DFT-HSE06 run on 2H-aluminum nitride, Y_Al-V_N complex, charge -2, spin 1/2, about Cs symmetry, nucleus: N with 4 Al at 1.84 to 1.97 Å, 3.73 Å from the atom with the most spin, mean of 2 alike finished: net p spin on the atom (in its PAW sphere) = 0.004 electrons